First-principles data

r2SCAN+rVV10 gives a (110)-oriented surface of TiNbMnRu (P4mm, #99) (thickness t = 6.4 Å) (remark: doubtful) a net magnetic moment of 0.39 μB/atom.

v2-sregTM gives Fe2CuAl3 (P4/mmm) a net magnetic moment of 0.01 μB/atom.

AM05 predicts that a (100)-oriented surface of Co₂Ni₃Al₂ (C2/m, #12) (thickness t = 11.2 Å) has a net magnetic moment of 0.44 μB/atom.

mBEEF predicts that a (001) film of HfCrP (about 8 Å thick, with Nb for the outermost Hf) (remark: doubtful) has a net magnetic moment of 0.07 μB/atom.

PBEsol gives SrMnSb₂ (P4/nmm, #129) (remark: not the ground state) a net magnetic moment of 0.87 μB/atom.

r2SCAN predicts that a (101̄0)-oriented surface of PdNi₃ (R3̄m, #166) (thickness t = 5.9 Å) has a net magnetic moment of 0.74 μB/atom.

HSE06 gives a (100) film of CaIrP (thickness: approx. 8 Å, indexing: ordered cell, substitution: Ba for outermost Ca) a net magnetic moment of 0.05 μB/atom.

HISS gives CeBr₃ (P6₃/m, #176) a net magnetic moment of 0.25 μB/atom.

HLE16 predicts that a (100)-oriented surface of Cs₂NiBr₅ (I4mm, #107) (thickness t = 18.8 Å) has a net magnetic moment of 0.13 μB/atom.

r2SCAN+D3(BJ)-ATM gives a (112̄0)-oriented surface of Zr₂VC (P6₃/mmc, #194) (thickness t = 4.8 Å) (remark: doubtful) a net magnetic moment of 0.06 μB/atom.

PBEsol gives a (110)-oriented surface of Ir₄CoAl₅ (P4/mmm, #123) (thickness t = 8.4 Å) a net magnetic moment of 0.01 μB/atom.

HSE06 predicts that a (001) film of HfVO₄ (t_film ≈ 10 Å, surface ∥ parent {110}_tet, S replacing the outermost O) (remark: doubtful: the k-mesh, or the interpolation on it, may be too coarse) has a net magnetic moment of 0.23 μB/atom.